| Crystal | System | Theory | Remark | Result |
|---|---|---|---|---|
| dissociation of adsorbed Ir(CH3NC(CH3)NCH2) into Ir* and CH3NC(CH3)NCH2* on Ir(111) | - | rev-vdW-DF2 | this method missed its lab check | activation barrier from the adsorbed reactant 0.87 eV |
| reaction Mo(CH3NCH2)(N(CH3)2)* → Mo(N(CH3)2)* + CH3NCH2* on Si-terminated hexagonal MoSi2(10-11) | - | r2SCAN+rVV10//rev-vdW-DF2 | the same calculation in rev-vdW-DF2 missed its lab check; only an estimate, as no saddle converged | activation barrier from the adsorbed reactant 0.11 eV |
| dissociation of adsorbed SiH3I into adsorbed SiH2I and an adsorbed H atom on Si-terminated IrSi(011) (axes b < a < c) | - | r2SCAN+rVV10//rev-vdW-DF2 | the same calculation in rev-vdW-DF2 missed its lab check; the saddle has no imaginary mode on a rigid slab; it probably has a faster way to split; the saddle is mainly another motion than the bond's breaking | activation barrier from the adsorbed reactant 0.02 eV; energy of the transition state relative to the gas-phase reactant -0.66 eV |
| elementary step CHCCHCHCC* + * → CCHCHCC* + CH* on Ru(10-11) | - | RPBE//rev-vdW-DF2 | - | activation barrier from the adsorbed reactant 0.90 eV |
| CH2CH* dissociation into C2H2* and H* on the Si-terminated C49-TiSi2(021) surface (a < c < b) | - | RPBE//rev-vdW-DF2 | - | activation barrier from the adsorbed reactant 0.90 eV |
| the reaction (Cp)* → cyclo[CCHCHCHCH]* + H* on Mo(321) | - | optB88-vdW//rev-vdW-DF2 | the same calculation in rev-vdW-DF2 missed its lab check | activation barrier from the adsorbed reactant 0.69 eV |
| the reaction Al(CH3CH(CH2)CH3)F2* → Al(CH3CH(CH2)CH3)F* + F* on Al-terminated Al3Ta(110) | - | rev-vdW-DF2 | this method missed its lab check | activation barrier from the adsorbed reactant 0.75 eV; energy of the transition state relative to the gas-phase reactant -1.51 eV |
| reaction ring-C6* → chain-C6* on Si-terminated PtSi(011) (axes b < a < c) | chain-C6: a chain of bare carbon atoms, ring-C6: a ring of bare carbon atoms | RPBE//rev-vdW-DF2 | the surface itself rearranges | activation barrier from the adsorbed reactant 0.46 eV |
| CH3CHC* → CH2CHC* + H* on the Al-terminated Al3Ti(110) surface | - | rev-vdW-DF2 | this method missed its lab check | activation barrier from the adsorbed reactant 1.33 eV |
| CH3C(CH)CH2* → CH3C(CH)CH* + H* on the N-terminated ε-TaN(10-11) surface | - | optB88-vdW//rev-vdW-DF2 | the same calculation in rev-vdW-DF2 missed its lab check | activation barrier from the adsorbed reactant 0.61 eV |
| cleavage of hydrogen from surface-bound CHCHCHC, with CCHCHC and H both staying adsorbed, on θ-CuAl2(001) terminated by aluminum | - | rev-vdW-DF2 | this method missed its lab check | activation barrier from the adsorbed reactant 1.33 eV |
| surface reaction SiH2Cl2_ads → SiHCl2_ads + H_ads on NiSi(111), Ni/Si termination | - | optB88-vdW//rev-vdW-DF2 | the same calculation in rev-vdW-DF2 missed its lab check | activation barrier from the adsorbed reactant 0.27 eV; energy of the transition state relative to the gas-phase reactant -0.22 eV |
| SiClI3* -> SiClI2* + I* on δ-Ni2Si(100) with Ni termination, in the b < a < c setting | - | optB88-vdW//rev-vdW-DF2 | the same calculation in rev-vdW-DF2 missed its lab check; the saddle has no imaginary mode on a rigid slab; the barrier may be too low, as DFT didn't follow the whole path; the saddle is mainly another motion than the bond's breaking | activation barrier from the adsorbed reactant 0.04 eV; energy of the transition state relative to the gas-phase reactant -1.90 eV |
| transfer of one CH3CH(CH2)CH3 ligand from adsorbed Rh(CH3CH(CH2)CH3)F3 onto the Al/Rh-terminated RhAl(110) surface to leave adsorbed RhF3 | - | r2SCAN+rVV10//rev-vdW-DF2 | the same calculation in rev-vdW-DF2 missed its lab check; an earlier saddle may be higher; the top lies below the separated reactants or products | activation barrier from the adsorbed reactant 1.08 eV |
| HCOOH* → COOH* + H* on Rh(111) precovered with 6.0 CO/nm² | 1.01 nm² surface supercell | r2SCAN+rVV10//rev-vdW-DF2 | the same calculation in rev-vdW-DF2 missed its lab check on clean surfaces' barriers; the slab's lower magnetic state isn't used | activation barrier from the adsorbed reactant 0.49 eV; reverse activation barrier from the separately adsorbed products 1.01 eV |
| the reaction CH3C(CH)CH2* → CH3C(CH)CH* + H* on W(110) | - | rev-vdW-DF2 | this method missed its lab check | activation barrier from the adsorbed reactant 0.33 eV |
| Ti(NH2)Cl(a) → TiCl(a) + NH2(a), TiN(100), N/Ti termination | - | RPBE//rev-vdW-DF2 | - | activation barrier from the adsorbed reactant 2.01 eV |
| SiH2I* → SiH2* + I* on the Si-terminated Mo3Si(110) surface | - | RPBE//rev-vdW-DF2 | - | activation barrier from the adsorbed reactant 0.24 eV |
| the reaction MoO2* → MoO* + O* on Mo/N-terminated β-Mo2N(001) | - | RPBE//rev-vdW-DF2 | - | activation barrier from the adsorbed reactant 1.85 eV |
| the reaction SiHI3* → SiI3* + H* on Ru/Si-terminated CsCl-type RuSi(110) | - | optB88-vdW//rev-vdW-DF2 | the same calculation in rev-vdW-DF2 missed its lab check; the path may rise further; it probably has a faster way to split; only an estimate, as no saddle converged | activation barrier from the adsorbed reactant 0.24 eV; energy of the transition state relative to the gas-phase reactant -0.90 eV |
| the reaction SiCl3N(CH3)2* → N(CH3)2* + SiCl3* on Si-terminated tetragonal WSi2(112) | - | RPBE//rev-vdW-DF2 | only an estimate, as no saddle converged; the reactant is unbound in this method, so this means little | activation barrier from the adsorbed reactant 1.27 eV |
| elementary step SiHCl2* + * → SiCl2* + H* on Ni(111) | - | r2SCAN+rVV10//rev-vdW-DF2 | the same calculation in rev-vdW-DF2 missed its lab check; the saddle is mainly another motion than the bond's breaking | activation barrier from the adsorbed reactant 0.14 eV |
| reaction iPr-dad* → CH3CH(CH3)NCHCHNC(CH3)CH3* + H* on Al/Ni-terminated NiAl(110) | iPr-dad: 1,4-diisopropyl-1,4-diazabutadiene | r2SCAN+rVV10//rev-vdW-DF2 | the same calculation in rev-vdW-DF2 missed its lab check | activation barrier from the adsorbed reactant 0.65 eV; energy of the transition state relative to the gas-phase reactant -1.79 eV |
| the reaction OOH* → O2* + H* on Cu(111) | - | rev-vdW-DF2 | this method missed its lab check | activation barrier from the adsorbed reactant 1.25 eV |